{"formula": "tetragonal SnGeO2", "sg": "#129", "case": "under -0.75% of biaxial strain in the (001) plane", "xc": "HSE03", "computed largest gap near E_F [eV]": 1.251, "computed HOMO-LUMO gap [eV]": 1.251}
{"formula": "orthorhombic HfTiO4", "sg": "#18", "case": "F_O center (next to 2 Hf and 1 Ti), 12.5% F", "xc": "PBEsol", "computed largest gap near E_F [eV]": 2.962, "computed HOMO-LUMO gap [eV]": 0.000, "expt.": "HfTiO4 (orthorhombic, Pbcn): optical gap = 3.42 eV (nanostructure, nanocrystalline sputtered film, allowed indirect transition, optical transmission)"}
{"formula": "hexagonal InGaO3", "sg": "#194", "case": "neutral V_Ga center, 30-atom cell", "xc": "revPBE", "computed largest gap near E_F [eV]": 1.526, "computed HOMO-LUMO gap [eV]": 0.000, "expt.": "undoped InGaO3 (β-Ga2O3 type, C2/m): band gap = 3.3 eV (approximate)"}
{"formula": "orthorhombic Al4PAs3", "sg": "#25", "xc": "HSE06", "computed largest gap near E_F [eV]": 2.021, "computed HOMO-LUMO gap [eV]": 2.021}
{"formula": "trigonal HgZn3S4", "sg": "#156", "case": "neutral V_S center (site 6 of 8), 48-atom cell", "xc": "HSE06@PBE", "computed largest gap near E_F [eV]": 1.862, "computed HOMO-LUMO gap [eV]": 1.862}
{"formula": "ZrSnS4", "sg": "Imma", "case": "neutral H interstitial, 24-atom cell", "xc": "BLYP", "computed largest gap near E_F [eV]": 0.358, "computed HOMO-LUMO gap [eV]": 0.000}
{"formula": "trigonal Sn3S2Se4", "sg": "#156", "xc": "PBE", "computed largest gap near E_F [eV]": 0.686, "computed HOMO-LUMO gap [eV]": 0.686}
{"formula": "rhombohedral Sc3Al2N5", "sg": "#166", "case": "neutral V_Sc center (site 1 of 2), 40-atom cell", "xc": "PBE", "remark": "doubtful: the moment doesn't fit the electron count, so bands are partly filled on this k-mesh", "computed largest gap near E_F [eV]": 0.771, "computed HOMO-LUMO gap [eV]": 0.000}